{"compound": "double perovskite Ba₂CdWO₆", "method": "DD-r2SCANH with spin-orbit coupling", "bandgap difference (lowest direct − fundamental, DD-r2SCANH) [eV]": 0.22}
{"compound": "CsCl-type RbCl", "method": "DD-r2SCANH with spin-orbit coupling", "bandgap difference (lowest direct − fundamental, DD-r2SCANH) [eV]": 0.04}